Ni3Ga3Ge2(11-20) (space group R-3m), no spin
functional: r2SCAN
γ_surf: 1.2 J m-2

tungsten trioxide(102) (space group P21/c)
functional: r²SCAN+U+rVV10
γ_surf: 0.8 J m-2

Ti2Mo2Ru(105) (space group I4/mmm)
functional: r2SCAN
γ_surf: 2.7 J m-2

CuB2O4 (space group I-4), (213) surface
functional: r²SCAN+U
remark: may be polar
γ_surf: 1.0 J m-2

Na2ZnGeTe4(301) (space group I-4)
functional: r2SCAN
remark: perhaps lowered by a distortion
γ_surf: 0.3 J m-2

Er4WN4(001) (space group P4/nmm)
functional: r2SCAN
γ_surf: 1.3 J m-2

3R-copper gallium oxide(01-12)
functional: r2SCAN
γ_surf: 0.9 J m-2

TaGa2Si(110) (space group Cmmm)
functional: PBEsol
remark: perhaps lowered by a distortion
γ_surf: 0.7 J m-2

Mg3Sc(AsO4)(SO4)3(210) (space group P-4m2)
functional: r2SCAN
γ_surf: 0.6 J m-2

YGaS3(010) (space group Ama2)
functional: r²SCAN+rVV10
γ_surf: 0.1 J m-2

Mn2Co3Ge(010) (space group Cmmm)
functional: r2SCAN
γ_surf: 1.7 J m-2

Li3IrPd4Cd4In4(001) (space group P4/mmm)
functional: r²SCAN+rVV10
γ_surf: 1.1 J m-2